## Rb₂Mo₃O₉(TeO₃) (#159)
r2SCAN results
bulk modulus: 48 GPa

## NaGe₃P₃ (#26), temperature: 300, bands: hse06, carriers: holes, doping: 19
AMSET without the carriers' screening of phonons (r²SCAN's bands fitted to HSE06's, with spin-orbit coupling) results
Seebeck coefficient with 10¹⁹ holes per cm³ at 300 K by AMSET: 312 μV/K
peak power factor with holes at 300 K by AMSET: 14.3 μW/(cm K²)
peak power factor with holes at 300 K by AMSET along the best axis: 25.9 μW/(cm K²)
ratio of the best axis's peak power factor with holes at 300 K by AMSET to the worst axis's at that doping: 3.7
peak figure of merit with holes at 300 K for an assumed lattice: 0.35

## ScSnS₂ (#166)
r²SCAN+rVV10, for the best-conducting or the mean polarisation results
remark: above a zero of ε1 at 1.95 eV that is too damped to count
energy of the lowest plasmon for the best-conducting or the mean polarisation: 17.95 eV

## Na₄MgAlAs₃ (#12), temperature: 300
Boltzmann equation in PET-MAD, on a structure that the potential relaxed and DFT didn't results
share of the lattice thermal conductivity that is tunnelling between modes at 300 K by the Boltzmann equation in a learned potential: 26.36 %
share of the heat-carrying phonons' scattering that is by four-phonon collisions at 300 K by the Boltzmann equation in a learned potential: 17.8 %
free path beyond which half of the heat is carried at 300 K by the Boltzmann equation in a learned potential: 10.0 nm
lattice thermal conductivity along a at 300 K by the Boltzmann equation in a learned potential: 1.20 W/(m K)
lattice thermal conductivity along b at 300 K by the Boltzmann equation in a learned potential: 1.15 W/(m K)
lattice thermal conductivity along c at 300 K by the Boltzmann equation in a learned potential: 0.92 W/(m K)